Relaxed structures from a DFT study of a regular Si-O bond near the interface of SiO2 on GaN(1-100)

They can include metastable forms and reference structures, such as a clean host or a free molecule. Learned potentials proposed many of the starting structures, and made any amorphous part.

A reaction's end (FGa80H5N80O70Si35), relaxed in r2SCAN:
271
Lattice="12.7344 0 0 0 10.3688 0 -0.7418 0.9081 25.2844" pbc="T T T"
N 10.902 4.698 0.439
Ga 10.918 2.725 0.602
N 4.586 4.835 0.624
Ga 10.945 7.931 0.646
Ga 1.405 8.042 0.611
N 10.863 9.887 0.642
N 1.475 10.032 0.601
Ga 1.418 2.794 0.687
N 7.725 4.609 0.7
N 1.407 4.748 0.673
Ga 7.755 8.013 0.691
Ga 4.608 2.879 0.803
Ga 4.563 8.053 0.794
N 4.634 10.009 0.824
N 7.712 9.981 0.9
Ga 7.747 2.698 0.952
Ga 12.532 0.237 1.497
Ga 12.496 5.425 1.482
N 12.526 2.188 1.576
Ga 9.347 5.363 1.558
Ga 2.983 5.48 1.595
N 9.357 7.311 1.629
N 12.559 7.377 1.589
Ga 9.36 0.209 1.724
Ga 2.999 0.282 1.692
N 2.996 2.233 1.684
N 9.419 2.153 1.731
Ga 6.183 5.426 1.652
N 2.935 7.422 1.673
N 6.175 7.369 1.679
Ga 6.163 0.264 1.834
N 6.126 2.204 1.835
Ga 12.527 2.828 3.418
N 2.99 4.816 3.437
N 9.365 4.777 3.426
N 12.52 4.79 3.356
Ga 12.544 8.012 3.426
N 12.541 9.976 3.373
Ga 9.391 2.825 3.526
Ga 2.985 2.859 3.504
N 6.174 4.806 3.495
Ga 2.96 8.029 3.504
Ga 6.181 8.003 3.521
Ga 9.369 7.975 3.469
N 9.371 9.931 3.525
N 2.984 9.987 3.5
Ga 6.17 2.856 3.608
N 6.175 9.952 3.607
Ga 1.368 5.437 4.343
Ga 10.979 0.23 4.385
Ga 1.366 0.257 4.367
Ga 4.565 0.255 4.449
N 1.373 2.213 4.378
N 10.98 2.187 4.417
Ga 4.569 5.45 4.402
Ga 7.789 5.429 4.399
Ga 10.962 5.426 4.355
N 1.369 7.388 4.411
N 4.564 7.394 4.421
N 7.784 7.373 4.428
N 10.973 7.376 4.398
Ga 7.795 0.233 4.457
N 4.558 2.209 4.455
N 7.796 2.193 4.452
Ga 1.378 2.849 6.217
Ga 10.959 2.842 6.243
N 1.378 4.805 6.195
N 4.589 4.809 6.241
N 7.791 4.796 6.241
N 10.954 4.798 6.208
Ga 1.381 8.031 6.248
Ga 10.97 8.021 6.245
N 1.379 9.987 6.208
N 10.968 9.973 6.226
Ga 7.796 2.842 6.277
Ga 4.582 2.855 6.27
Ga 4.579 8.029 6.263
Ga 7.788 8.021 6.269
N 4.581 9.978 6.261
N 7.796 9.972 6.28
Ga 2.975 0.259 7.126
N 2.973 2.213 7.128
Ga 2.974 5.447 7.128
N -0.197 2.207 7.161
N 6.19 2.209 7.163
N 9.382 2.206 7.199
Ga -0.202 5.444 7.155
Ga 6.196 5.441 7.16
Ga 9.381 5.435 7.175
N -0.188 7.396 7.217
N 2.974 7.397 7.172
N 6.181 7.391 7.178
N 9.388 7.388 7.187
Ga -0.194 10.62 7.162
Ga 6.185 10.619 7.155
Ga 9.393 10.617 7.18
Ga 2.989 2.862 8.947
N 2.994 9.989 8.938
Ga 9.373 2.85 9.04
Ga -0.21 2.86 8.985
Ga 6.205 2.858 8.993
N -0.213 4.817 9
N 2.979 4.815 8.961
N 6.213 4.811 9.002
N 9.384 4.802 9.021
Ga 2.979 8.046 9.014
Ga 6.189 8.03 9.023
Ga 9.398 8.034 9.028
N -0.194 9.988 8.999
N 6.193 9.979 8.97
N 9.396 9.99 9.02
Ga -0.177 8.04 9.075
N 1.397 2.212 9.836
N 4.593 2.207 9.84
Ga 1.391 5.476 9.893
Ga 4.588 5.457 9.862
N 4.564 7.404 9.936
N 7.804 7.378 9.923
Ga 1.425 10.62 9.87
Ga 4.585 10.617 9.857
Ga 7.771 10.634 9.894
N 7.771 2.226 9.968
N 10.961 2.221 9.97
Ga 7.805 5.425 9.971
Ga 10.951 5.441 9.992
N 1.427 7.419 10.033
N 10.967 7.4 10.026
Ga 10.977 10.627 9.969
Ga 1.414 2.903 11.613
Ga 4.586 2.861 11.641
N 4.591 4.816 11.665
N 1.378 4.859 11.705
Ga 7.817 8.038 11.736
N 1.478 9.976 11.66
N 4.577 9.981 11.652
N 7.761 9.984 11.685
Ga 7.75 2.849 11.832
Ga 10.966 2.873 11.808
N 7.835 4.798 11.841
Ga 4.576 8.055 11.78
N 11.006 9.991 11.82
N 10.931 4.83 11.851
Ga 10.95 8.034 11.879
Ga 1.464 8.058 11.929
N 2.982 2.265 12.497
N -0.112 2.178 12.608
Ga 3.007 5.437 12.617
N 6.207 7.334 12.565
Ga 6.153 10.546 12.648
N 6.113 2.145 12.706
N 9.368 2.159 12.679
Ga 6.165 5.382 12.659
Ga -0.048 10.591 12.662
Ga 3.03 10.645 12.665
Ga 9.334 10.582 12.683
Ga -0.172 5.395 12.775
Ga 9.376 5.479 12.904
N -0.155 7.362 12.89
N 9.35 7.461 12.87
N 3.062 7.407 13.026
H 9.382 2.455 13.657
Si 2.932 2.897 14.14
O 2.929 4.487 14.133
O 5.894 9.519 14.141
H 3.106 10.35 14.139
Si 0.084 2.769 14.246
O 6.063 4.397 14.191
Si 6.19 7.952 14.207
O 0.59 9.641 14.176
O 8.812 9.831 14.244
Si 5.788 2.829 14.316
O -0.16 4.348 14.273
F 11.042 8.951 14.297
Si -0.226 8.292 14.392
Si 9.018 8.258 14.517
O 9.615 5.082 14.684
O 1.558 2.332 14.78
O 4.298 2.389 14.816
Si 3.494 7.518 14.815
O 5.036 7.029 14.872
O 7.578 7.548 14.881
O 11.72 1.873 15.047
O 6.671 2.071 15.406
O 2.615 6.524 15.741
O -0.164 7.44 15.736
O 3.59 8.927 15.656
O 9.801 7.895 15.887
Si 9.461 4.619 16.213
O 8.016 3.972 16.42
H 9.304 7.275 16.432
Si 11.447 2.197 16.608
O 10.538 3.506 16.655
Si 7.306 2.593 16.787
O 8.23 1.333 17.127
O 0.131 2.533 17.289
Si 3.814 9.13 17.263
O 10.78 0.951 17.382
O 9.562 5.728 17.406
Si 2.618 6.411 17.378
Si -0.077 7.619 17.367
O 0.31 9.175 17.578
O 2.724 10.259 17.681
O 1.079 6.585 17.841
O 3.52 7.656 17.896
O 6.374 2.956 18.04
O 3.231 5.065 18.027
O 5.219 9.568 17.971
Si 9.365 0.973 18.176
O 11.371 7.308 18.267
Si 1.381 9.926 18.522
Si 10.076 6.477 18.748
O 9.069 9.919 18.809
Si 0.44 2.412 18.87
O 0.794 0.878 19.209
O 1.63 3.385 19.219
O 8.854 7.416 19.23
O 9.387 2.155 19.291
O 4.177 2.873 19.276
Si 3.071 4.036 19.281
Si 5.747 2.574 19.469
Si 5.579 9.847 19.557
O 11.901 2.888 19.721
O 1.787 8.876 19.659
O 6.006 1.019 19.765
Si 8.511 8.854 19.871
O 10.474 5.567 20.035
O 6.893 8.991 20.028
Si 10.56 2.324 20.401
O 4.246 9.611 20.472
O 6.38 3.397 20.723
O 3.156 4.727 20.729
Si 2.889 8.771 20.823
O 10.871 0.842 20.926
O 3.379 7.265 20.943
O 8.185 5.269 21.197
O 5.515 5.816 21.205
O 9.375 9.056 21.249
Si 9.777 5 21.393
O 10.066 3.407 21.488
Si 6.694 4.754 21.547
Si 3.918 5.89 21.51
O 12.036 8.954 21.793
Si 10.683 9.867 21.801
O 2.036 9.166 22.124
O 10.373 5.669 22.772
Si 0.565 9.286 22.794
O 3.515 5.769 23.089
O 0.306 10.874 23.12
O 6.672 4.657 23.172
O 10.526 10.415 23.307
O 2.636 0.887 23.841
O 8.22 11.051 23.816
O 8.283 6.57 23.931
O 5.439 11.077 23.885
Si 9.886 6.436 24.127
O 5.644 6.82 24.127
Si 6.903 5.838 24.25
O 0.555 8.426 24.159
Si 9.754 1.036 24.285
Si 1.102 1.286 24.26
O 10.104 2.601 24.367
O 0.798 2.851 24.366
Si 4.051 6.613 24.354
O 10.442 7.906 24.365
Si 6.872 1.173 24.545
Si 4.038 1.301 24.499
O 4.084 2.897 24.543
O 3.482 8.093 24.508
H 7.079 8.719 24.468
O 6.97 2.745 24.671
H 0.694 5.998 24.992

A reaction's end (FGa80H5N80O70Si35), relaxed in HSE06:
271
Lattice="12.7344 0 0 0 10.3688 0 -0.7418 0.9081 25.2844" pbc="T T T"
N 10.893 4.71 0.424
Ga 10.904 2.735 0.6
N 4.574 4.839 0.637
Ga 1.392 8.056 0.602
N 1.46 10.048 0.603
Ga 1.404 2.804 0.697
N 7.712 4.615 0.703
N 1.395 4.755 0.675
Ga 10.932 7.946 0.668
Ga 7.736 8.021 0.701
N 10.849 9.899 0.662
Ga 4.593 2.882 0.809
Ga 4.55 8.057 0.801
N 4.622 10.014 0.829
Ga 7.73 2.701 0.944
N 7.697 9.99 0.908
Ga 12.52 0.247 1.504
Ga 12.483 5.432 1.476
N 12.51 2.196 1.577
Ga 9.336 5.368 1.551
Ga 2.967 5.486 1.598
N 9.34 7.316 1.63
N 12.553 7.385 1.59
Ga 9.343 0.219 1.73
Ga 2.986 0.285 1.692
N 2.982 2.236 1.687
N 9.402 2.163 1.726
Ga 6.169 5.428 1.656
N 2.917 7.428 1.668
N 6.156 7.371 1.686
Ga 6.146 0.27 1.838
N 6.113 2.208 1.835
Ga 12.509 2.827 3.418
N 2.97 4.813 3.434
N 9.347 4.777 3.42
N 12.504 4.79 3.35
Ga 12.533 8.011 3.426
N 12.528 9.976 3.376
Ga 9.37 2.825 3.522
Ga 2.967 2.857 3.506
N 6.152 4.803 3.494
Ga 2.941 8.027 3.499
Ga 6.157 8 3.523
Ga 9.349 7.973 3.468
N 9.35 9.932 3.527
N 2.965 9.984 3.497
Ga 6.149 2.853 3.609
N 6.147 9.95 3.609
Ga 1.351 5.43 4.34
Ga 10.945 5.421 4.347
Ga 10.962 0.224 4.381
Ga 1.353 0.251 4.37
N 1.356 2.208 4.378
N 7.774 2.188 4.446
N 10.961 2.182 4.409
Ga 4.546 5.443 4.401
Ga 7.768 5.423 4.391
N 1.356 7.381 4.409
N 4.538 7.388 4.42
N 7.761 7.367 4.418
N 10.957 7.371 4.384
Ga 4.538 0.248 4.456
Ga 7.768 0.228 4.453
N 4.537 2.203 4.456
Ga 1.362 2.834 6.217
Ga 10.941 2.828 6.235
N 1.363 4.79 6.188
N 4.558 4.794 6.235
N 7.761 4.783 6.23
N 10.937 4.784 6.196
Ga 1.37 8.016 6.245
Ga 10.956 8.007 6.229
N 1.368 9.972 6.208
N 10.951 9.961 6.219
Ga 4.551 2.84 6.272
Ga 7.766 2.829 6.27
Ga 4.545 8.015 6.262
Ga 7.757 8.007 6.255
N 4.544 9.966 6.269
N 7.758 9.959 6.273
N 2.949 2.193 7.143
Ga 2.949 5.429 7.133
Ga 6.164 5.424 7.148
Ga 12.517 5.423 7.144
N 9.366 7.369 7.148
N 6.161 2.193 7.159
N 9.357 2.189 7.178
N 12.519 2.189 7.151
Ga 9.357 5.417 7.15
N -0.199 7.375 7.195
N 2.951 7.381 7.191
N 6.147 7.374 7.159
Ga -0.206 10.602 7.152
Ga 2.946 10.607 7.158
Ga 6.149 10.603 7.156
Ga 9.363 10.601 7.152
Ga -0.224 2.83 8.978
Ga 2.958 2.83 8.966
Ga 6.164 2.834 8.988
Ga 9.344 2.827 9.017
N -0.222 4.787 8.985
N 2.952 4.788 8.963
N 6.169 4.787 8.985
N 9.354 4.777 8.991
Ga -0.18 8.009 9.048
Ga 2.954 8.019 9.046
Ga 6.142 8.008 8.998
Ga 9.372 8.009 8.979
N -0.203 9.958 8.981
N 2.954 9.964 8.983
N 6.142 9.959 8.974
N 9.355 9.965 8.98
N 7.765 7.35 9.845
N 1.368 2.171 9.858
N 4.564 2.178 9.861
N 7.74 2.204 9.943
N 10.935 2.193 9.935
Ga 1.369 5.446 9.902
Ga 4.556 5.431 9.866
Ga 7.769 5.398 9.929
Ga 10.929 5.405 9.947
N 10.954 7.359 9.938
Ga 1.378 10.574 9.929
Ga 4.549 10.586 9.899
Ga 7.736 10.616 9.861
Ga 10.948 10.602 9.898
N 4.545 7.382 9.963
N 1.401 7.391 10.066
Ga 1.374 2.859 11.637
Ga 7.779 8.022 11.632
Ga 4.552 2.833 11.662
N 1.361 4.821 11.709
N 4.557 4.789 11.666
N 10.954 9.943 11.707
N 4.53 9.95 11.716
N 7.718 9.967 11.652
Ga 7.715 2.823 11.806
Ga 10.941 2.839 11.774
N 7.788 4.765 11.787
N 10.904 4.786 11.799
Ga 4.569 8.015 11.825
Ga 10.956 7.994 11.762
N 1.386 9.924 11.75
Ga 1.413 8.003 11.999
N 2.948 2.214 12.515
N -0.166 2.136 12.616
N 9.338 2.131 12.627
Ga 2.984 5.399 12.645
Ga 6.144 5.364 12.633
N 6.238 7.319 12.568
N 9.325 7.413 12.631
Ga 9.326 10.565 12.564
N 6.094 2.126 12.719
Ga -0.213 5.356 12.74
Ga -0.203 10.534 12.682
Ga 6.137 10.53 12.652
Ga 2.961 10.603 12.709
Ga 9.339 5.44 12.807
N -0.232 7.311 12.882
N 3.1 7.358 13.091
H 9.364 2.393 13.613
O 2.884 4.434 14.143
O 9.162 9.754 14.148
Si 0.038 2.752 14.247
Si 2.894 2.85 14.156
O -0.188 4.331 14.244
O 5.984 4.396 14.162
Si 6.372 7.937 14.212
O 6.104 9.509 14.165
H 2.888 10.263 14.191
Si 5.757 2.829 14.321
Si 9.217 8.167 14.259
O -0.226 9.597 14.251
Si 12.157 8.057 14.485
O 9.443 5.03 14.588
O 1.509 2.295 14.784
O 4.274 2.341 14.81
O 7.82 7.521 14.805
O 5.212 7.055 14.91
Si 3.642 7.469 14.867
O 10.621 7.709 14.889
O 11.66 1.924 15.071
O 6.666 2.172 15.449
O 0.181 7.369 15.727
O 3.708 8.895 15.68
O 2.871 6.431 15.829
Si 9.337 4.721 16.158
O 7.872 4.173 16.531
Si 11.337 2.294 16.604
O 10.352 3.542 16.581
F 8.912 8.993 16.659
Si 7.23 2.746 16.844
O 8.192 1.534 17.226
O -0.026 2.726 17.317
O 9.597 5.885 17.261
Si 0.134 7.564 17.342
Si 3.924 9.136 17.284
O 10.724 1.032 17.4
H 8.799 8.419 17.388
Si 2.815 6.39 17.457
O 0.441 9.135 17.559
O 2.828 10.271 17.657
O 1.272 6.56 17.905
O 3.657 7.68 17.955
O 5.311 9.597 18.009
O 6.233 3.012 18.072
O 3.446 5.074 18.144
Si 9.347 1.164 18.238
O 11.523 7.262 18.159
Si 1.467 9.959 18.476
Si 10.14 6.577 18.606
Si 0.447 2.476 18.835
O 8.994 7.68 18.999
O 8.99 10.218 19.036
O 0.818 0.929 19.05
O 1.692 3.411 19.068
O 9.507 2.386 19.29
Si 3.108 4.039 19.352
Si 5.758 2.579 19.544
O 4.177 2.853 19.51
Si 5.643 9.859 19.6
O 1.864 8.976 19.671
O 6.072 1.029 19.808
O 12.043 2.91 19.877
Si 8.559 8.963 19.909
O 10.399 5.707 19.956
O 6.94 8.974 20.078
Si 10.623 2.44 20.459
O 4.317 9.616 20.516
O 6.473 3.398 20.753
O 3.032 4.76 20.786
Si 2.937 8.811 20.847
O 10.793 0.94 21.001
O 3.384 7.292 20.983
O 8.156 5.379 21.163
O 5.451 5.753 21.222
Si 9.756 5.135 21.339
O 9.442 9.034 21.273
O 10.112 3.564 21.491
Si 3.863 5.891 21.543
Si 6.703 4.78 21.553
O 12.069 9.035 21.767
Si 10.705 9.923 21.823
O 2.065 9.213 22.133
O 10.343 5.804 22.721
Si 0.59 9.335 22.785
O 3.476 5.775 23.121
O 0.312 10.916 23.115
O 6.731 4.684 23.174
O 10.533 10.416 23.343
O 8.215 11.047 23.836
O 2.627 0.909 23.857
O 5.428 11.079 23.894
O 8.27 6.626 23.967
Si 9.874 6.484 24.123
O 5.626 6.809 24.124
O 0.559 8.469 24.142
Si 9.745 1.038 24.305
Si 1.096 1.312 24.27
Si 6.904 5.861 24.26
O 10.091 2.6 24.374
O 0.793 2.873 24.376
Si 4.037 6.614 24.373
O 10.445 7.935 24.392
Si 4.032 1.309 24.508
O 3.479 8.093 24.522
H 7.025 8.736 24.471
Si 6.861 1.172 24.552
O 4.083 2.901 24.553
O 6.953 2.743 24.667
H 0.685 5.993 24.993

A reaction's end (FGa80H5N80O70Si35), relaxed in HSE06:
271
Lattice="12.7344 0 0 0 10.3688 0 -0.7418 0.9081 25.2844" pbc="T T T"
N 10.903 4.694 0.446
Ga 10.917 2.72 0.609
N 4.587 4.827 0.631
Ga 1.405 8.042 0.611
N 1.473 10.032 0.608
Ga 1.417 2.791 0.695
N 7.726 4.605 0.705
N 1.406 4.744 0.68
Ga 10.944 7.927 0.654
Ga 7.753 8.01 0.7
N 10.861 9.883 0.651
Ga 4.607 2.871 0.808
Ga 4.562 8.043 0.797
N 4.632 10.002 0.829
Ga 7.745 2.691 0.95
N 7.709 9.978 0.907
Ga 12.53 0.235 1.502
Ga 12.496 5.422 1.486
N 12.524 2.185 1.581
Ga 9.347 5.36 1.56
Ga 2.983 5.476 1.598
N 9.356 7.308 1.633
N 12.561 7.375 1.592
Ga 9.358 0.207 1.726
Ga 2.999 0.278 1.694
N 2.995 2.229 1.689
N 9.415 2.151 1.733
Ga 6.183 5.421 1.654
N 2.934 7.418 1.673
N 6.172 7.364 1.684
Ga 6.16 0.261 1.835
N 6.126 2.2 1.837
Ga 12.526 2.826 3.421
N 2.99 4.813 3.439
N 9.365 4.776 3.428
N 12.52 4.789 3.359
Ga 12.544 8.01 3.428
N 12.54 9.974 3.377
Ga 9.389 2.823 3.526
Ga 2.985 2.856 3.507
N 6.174 4.803 3.496
Ga 2.96 8.026 3.504
Ga 6.18 7.999 3.523
Ga 9.368 7.972 3.471
N 9.37 9.93 3.526
N 2.983 9.984 3.501
Ga 6.17 2.853 3.609
N 6.173 9.949 3.608
Ga 1.369 5.434 4.344
Ga 10.978 0.227 4.385
Ga 1.367 0.254 4.368
Ga 4.564 0.252 4.449
N 1.373 2.211 4.379
N 10.978 2.185 4.417
Ga 4.57 5.447 4.402
Ga 7.788 5.425 4.399
Ga 10.961 5.424 4.356
N 1.369 7.386 4.411
N 4.562 7.391 4.421
N 7.783 7.37 4.428
N 10.972 7.374 4.397
Ga 7.793 0.23 4.456
N 4.558 2.207 4.455
N 7.795 2.191 4.452
Ga 1.379 2.847 6.217
Ga 10.959 2.84 6.242
N 1.379 4.803 6.195
N 4.589 4.806 6.24
N 7.791 4.794 6.24
N 10.954 4.797 6.208
Ga 1.382 8.029 6.247
Ga 10.97 8.018 6.243
N 1.38 9.985 6.207
N 10.968 9.972 6.226
Ga 7.795 2.84 6.276
Ga 4.581 2.853 6.269
Ga 4.579 8.026 6.262
Ga 7.788 8.018 6.268
N 4.58 9.976 6.26
N 7.795 9.97 6.279
Ga 2.975 0.257 7.124
N 2.973 2.211 7.128
Ga 2.974 5.445 7.126
N -0.197 2.206 7.158
N 6.19 2.207 7.162
N 9.381 2.204 7.196
Ga -0.202 5.442 7.153
Ga 6.196 5.439 7.158
Ga 9.38 5.433 7.173
N -0.188 7.395 7.213
N 2.974 7.395 7.17
N 6.18 7.389 7.175
N 9.388 7.386 7.185
Ga -0.194 10.618 7.159
Ga 6.185 10.617 7.153
Ga 9.392 10.615 7.177
Ga 2.99 2.86 8.947
N 2.994 9.987 8.936
Ga 9.373 2.848 9.037
Ga -0.209 2.859 8.982
Ga 6.204 2.856 8.99
N -0.212 4.817 8.998
N 2.981 4.814 8.958
N 6.213 4.81 9
N 9.384 4.801 9.019
Ga 2.981 8.044 9.011
Ga 6.189 8.027 9.019
Ga 9.397 8.032 9.024
N -0.194 9.987 8.994
N 6.193 9.977 8.967
N 9.395 9.989 9.015
Ga -0.177 8.038 9.071
N 1.397 2.211 9.834
N 4.594 2.206 9.84
Ga 1.392 5.475 9.887
Ga 4.589 5.455 9.859
N 4.565 7.402 9.932
N 7.804 7.376 9.918
Ga 1.425 10.619 9.866
Ga 4.585 10.615 9.853
Ga 7.77 10.632 9.888
N 7.77 2.225 9.963
N 10.962 2.221 9.964
Ga 7.806 5.423 9.968
Ga 10.951 5.44 9.987
N 1.428 7.417 10.028
N 10.967 7.399 10.02
Ga 10.977 10.626 9.961
Ga 1.413 2.902 11.611
Ga 4.588 2.858 11.642
N 4.576 9.979 11.647
N 4.592 4.813 11.66
N 1.381 4.858 11.698
Ga 7.817 8.036 11.729
N 1.476 9.975 11.653
N 7.76 9.982 11.677
Ga 7.75 2.847 11.827
Ga 10.966 2.873 11.801
N 7.836 4.796 11.836
N 10.931 4.83 11.846
Ga 4.578 8.053 11.775
N 11.005 9.99 11.811
Ga 10.951 8.035 11.871
Ga 1.465 8.058 11.923
N 2.981 2.262 12.491
N -0.114 2.18 12.605
Ga 3.009 5.432 12.612
N 6.209 7.33 12.555
Ga 6.153 10.543 12.64
N 6.116 2.142 12.706
N 9.369 2.155 12.667
Ga 6.165 5.377 12.653
Ga -0.051 10.593 12.651
Ga 3.029 10.642 12.657
Ga 9.334 10.578 12.669
Ga -0.169 5.396 12.762
Ga 9.376 5.479 12.9
N -0.152 7.363 12.881
N 9.351 7.46 12.858
N 3.066 7.405 13.015
H 9.385 2.446 13.643
Si 2.932 2.893 14.132
O 2.93 4.479 14.122
O 5.896 9.512 14.126
H 3.095 10.343 14.137
Si 0.087 2.777 14.239
O 6.058 4.39 14.18
Si 6.194 7.949 14.193
O 0.576 9.644 14.162
O 8.815 9.826 14.228
Si 5.786 2.826 14.315
O -0.149 4.354 14.258
F 11.036 8.935 14.285
Si -0.229 8.292 14.38
Si 9.02 8.257 14.502
O 9.603 5.087 14.682
O 1.557 2.334 14.772
O 4.295 2.384 14.804
Si 3.504 7.516 14.802
O 5.043 7.025 14.855
O 7.581 7.549 14.863
O 11.719 1.903 15.049
O 6.657 2.082 15.422
O 3.605 8.918 15.65
O 2.624 6.521 15.723
O -0.157 7.454 15.729
O 9.791 7.893 15.874
Si 9.455 4.635 16.212
O 8.021 3.97 16.419
H 9.29 7.283 16.42
Si 11.444 2.227 16.608
O 10.551 3.543 16.657
Si 7.291 2.61 16.799
O 8.198 1.348 17.163
O 0.124 2.539 17.3
Si 3.818 9.115 17.257
O 10.758 0.979 17.357
O 9.532 5.743 17.406
Si 2.622 6.401 17.356
Si -0.073 7.61 17.36
O 0.309 9.159 17.601
O 2.722 10.238 17.664
O 1.085 6.577 17.817
O 3.525 7.64 17.88
O 6.36 2.996 18.045
O 3.225 5.053 18.004
O 5.214 9.555 17.977
Si 9.363 0.992 18.178
O 11.376 7.283 18.25
Si 1.392 9.911 18.524
Si 10.068 6.484 18.742
O 9.087 9.937 18.812
Si 0.45 2.403 18.873
O 0.808 0.869 19.197
O 1.646 3.368 19.216
O 8.865 7.439 19.232
O 9.41 2.167 19.296
O 4.19 2.919 19.325
Si 3.066 4.058 19.282
Si 5.755 2.595 19.477
Si 5.582 9.862 19.553
O 6.003 1.035 19.736
O 11.925 2.879 19.74
O 1.821 8.874 19.662
Si 8.519 8.875 19.869
O 10.463 5.578 20.032
O 6.902 9.018 20.022
Si 10.575 2.334 20.411
O 4.257 9.645 20.48
O 6.413 3.384 20.738
O 3.106 4.797 20.706
Si 2.909 8.799 20.84
O 10.871 0.858 20.949
O 3.435 7.312 21.004
O 8.187 5.275 21.203
O 5.506 5.779 21.211
O 9.377 9.076 21.248
Si 9.777 5.012 21.393
O 10.078 3.424 21.486
Si 3.916 5.901 21.521
Si 6.704 4.745 21.558
O 12.035 8.969 21.798
Si 10.682 9.879 21.809
O 2.031 9.198 22.119
O 10.367 5.676 22.776
Si 0.565 9.301 22.796
O 3.519 5.754 23.098
O 0.3 10.883 23.132
O 6.691 4.659 23.181
O 10.518 10.412 23.318
O 8.216 11.044 23.831
O 2.631 0.888 23.853
O 8.285 6.575 23.95
O 5.434 11.069 23.895
Si 9.887 6.434 24.137
O 5.643 6.808 24.134
O 0.563 8.439 24.156
Si 9.748 1.031 24.297
Si 1.1 1.288 24.271
Si 6.908 5.838 24.259
O 10.097 2.591 24.379
O 0.798 2.85 24.377
Si 4.053 6.599 24.362
O 10.447 7.896 24.381
Si 4.035 1.295 24.507
O 3.484 8.074 24.517
H 7.064 8.718 24.47
Si 6.866 1.164 24.552
O 4.082 2.886 24.552
O 6.959 2.734 24.674
H 0.693 5.988 25
